HSE06 run on half-Heusler yttrium palladium bismuthide, neutral bismuth vacancy defect, 24-atom cell finished: calculated energy of the lowest unoccupied state relative to the highest occupied state = 0.000 eV
BEEF-vdW run on In3Hf5 (P4/mmm) finished: DOS within ~0.2 eV of E_F = 0.882 states/eV per atom
LDA run on Rh4BiP3S4 (R3) (remark: doubtful: it includes the strain energy of another functional's geometry) finished: energy relative to the composition-weighted average of RhBiS and RhPS in their P213 forms = 87.42 meV per atom
PBEsol run on Zn4Ca5Ge, slab cut parallel to the (110) plane, about 10 Å thick (on the ordered crystal's own axes), with Mg for the outermost Ca finished: workfunction = 3.73 eV
r²SCAN run on ordered Hf1.5Zr0.5Rh (P4/mmm), neutral rhodium vacancy defect, 24-atom cell, from the pure elements finished: formation energy E_f = 2.69 eV
r²SCAN+SOC run on Ir3TiLa2Si4 (C222), zinc incorporated on the silicon sublattice (site 2 of 3), 1 in 12 finished: DOS within ~0.4 eV of E_F = 0.608 states/eV per atom
PBEsol run on Ga2InP3 (100) (C2), 17.7 Å film finished: surface energy = 0.79 J/m2
optB88-vdW run on In6Ir4Sr (001) (I-42m), 15.0 Å film finished: workfunction = 4.09 eV
MS1 run on rubidium hydrogen sulfide (Cmcm) finished: calculated E_gap = 3.86 eV
r²SCAN run on Pt2CuAl (P4/mmm), Na substituting for Al, 1 in 8 finished: DOS within ~0.4 eV of E_F = 0.244 states/eV per atom
PBEsol run on Pt2In3 (P-3m1), (10-10) surface, 3.9 Å film finished: DOS within ~0.2 eV of E_F = 0.696 states/eV per atom
r²SCAN run on Ge7Si3C4 (Cm), neutral Ge interstitial, 42-atom cell finished: DOS within ~0.4 eV of E_F = 0.155 states/eV per atom
PBEsol run on kotulskite (PdTe) (P63/mmc), Bi substituting for Pd, 4.17% Bi (remark: doubtful) finished: DOS within ~0.4 eV of E_F = 0.477 states/eV per atom
HSE12s run on GaCuLaCa (110) (F-43m), 12.8 Å film finished: calculated E_gap = 0.00 eV
SCAN+rVV10 run on Y8CP3Se3 (R-3m), neutral helium at an interstitial site, 30-atom cell finished: DOS within ~0.4 eV of E_F = 0.431 states/eV per atom
PBEsol run on Ga3AlAs4 (Fmm2) finished: m_h* (harmonic average over directions) = 0.115 m0
PBEsol run on Al2Fe2La2C (C2/m), potassium incorporated on the lanthanum sublattice, 1 in 8 finished: DOS within ~0.4 eV of E_F = 0.765 states/eV per atom
r²SCAN+rVV10 run on AlNiGe (F-43m) finished: calculated E_gap = 0.00 eV
HSE06 run on Ga2Mo2Ti (P4/mbm) finished: DOS within ~0.2 eV of E_F = 0.206 states/eV per atom
HSE06 run on PtTa5 (010) (Cmmm), 13.5 Å film finished: workfunction = 4.67 eV
HSE06 run on AlZn2Y3Mg3 (P-62m) finished: DOS within ~0.2 eV of E_F = 0.396 states/eV per atom
HSE06 run on famatinite-type Cu3AsSe4, tantalum incorporated on the copper sublattice (site 2 of 2), 1 in 15 (remark: doubtful: the run may have ended in a false, metastable or unconverged electronic or spin state) finished: substitutional energy = 0.20 eV
LDA+SOC run on AlAuHf (11-20) (P-6m2), 6.6 Å film finished: workfunction = 4.69 eV
MACE-MPA-0 (machine-learned potential) run on Co2MnGe (Fm-3m), indium incorporated on the cobalt sublattice, 1 in 16 finished: substitutional energy = 2.69 eV
LDA+U run on cobalt(II) fluorosulfate (P-3) finished: highest spin moment of any atom = 2.655 Bohr magnetons
vdW-DF2 run on Ga4In3As7 (R3), neutral indium vacancy defect, 28-atom cell, from the pure elements (remark: doubtful: it includes the strain energy of another functional's geometry) finished: formation energy E_f = 1.51 eV
rVV10 run on PdTiTe4 (P-3m1), tin incorporated on the titanium sublattice, 1 in 4 finished: substitutional energy = 1.40 eV
PBEsol run on HfZrCr4 (F-43m), V substituting for Cr, 1 in 16 finished: substitutional energy = 0.06 eV
PBEsol run on SrO3 (100) (Aea2), 14.7 Å film finished: electron affinity = 1.85 eV
PBEsol run on BaIr2RhGa4 (R-3m), Co substituting for Ir, 1 in 8 finished: substitutional energy = 0.69 eV
HSE12s run on Sc2SiSe (R-3m), (11-20) surface, 11.3 Å film finished: workfunction = 4.10 eV
HSE06 run on Ba2Pb2HfZr3O12 (P-4m2) (remark: doubtful: the cell and its end members may not have kept one structure) finished: energy relative to the composition-weighted average of BaPbHf2O6 and BaPbZr2O6 in their Fm-3m forms = -0.034 meV per atom